At the r²SCAN level, BiAuO2 in Pnma shows a ρ_calc of 10.16 g/cc, an energy above the convex hull of competing phases of 82 meV/atom and an atomisation energy per atom of 3.63 eV/atom.
At the r²SCAN level, Rb2CaO2 in I-42d shows a magnetic moment of 0.00 Bohr magnetons per atom.
According to r²SCAN, Lu5Pt9ZnSn4 in I-4 has an E_form of -0.98 eV/atom.
At the the study of a molecule's splitting in DFT (r2SCAN, on a path from the gas that only a learned potential relaxed) level, a (10-10) slab of Ba4Nb2O9 in P321 (remark: on (10−10)) shows a H2 dissociation barrier starting from the gas-phase molecule at the r2SCAN level of 0 eV.